Computed values

Crystal  Space group  Theory  Re(ε) at 633 nm  Absorptive part ε<sub>2</sub> of the complex permittivity for 633 nm light
Sr<sub>3</sub>Ni<sub>4</sub>Sn<sub>4</sub>  Immm  DFT-r2SCAN  -2.2  11
HfZrRh4Zn2  P4/mmm  DFT-r2SCAN  -5.7  15
BaYPd<sub>8</sub>B<sub>2</sub>  P6/mmm  DFT-r2SCAN  -1.4  22
TaZn<sub>3</sub>  Pm-3m  DFT-r2SCAN  3.7  11
ZrTi<sub>2</sub>Ni<sub>9</sub>  R3m  DFT-r2SCAN  13  41
ThAl<sub>2</sub>  Fd-3m  DFT-r2SCAN  -11  33
La<sub>5</sub>Ga<sub>4</sub>  C2/m  DFT-r2SCAN  -3.4  23
Ba<sub>2</sub>RhBi<sub>6</sub>  P-3m1  r2SCAN+rVV10  -6.3  23